H4S3SeSr2 [Cm, No. 8] by r²SCAN+D3(BJ) → frequency of the lowest Γ-point optical mode (negative values denote imaginary frequencies) 18.23 cm-1
CdSb2Sr2 [Cmc2_1, No. 36] by r²SCAN → frequency of the lowest Γ-point optical mode (negative values denote imaginary frequencies) 52.10 cm-1, average κ_L at 300 K 1.354 W/(m·K), isotropic average of the lattice thermal conductivity tensor at 300 K in the absence of isotopic disorder 1.357 W/(m·K)
InNi3Sn2 [P6/mmm, No. 191], biaxial ε_∥ = -1.5%, (0001) plane by SG4 → frequency of the lowest Γ-point optical mode (negative values denote imaginary frequencies) 79.77 cm-1
ISeY [Pmmn, No. 59], biaxial ε_∥ = -3%, (001) plane by LDA → frequency of the lowest Γ-point optical mode (negative values denote imaginary frequencies) 36.45 cm-1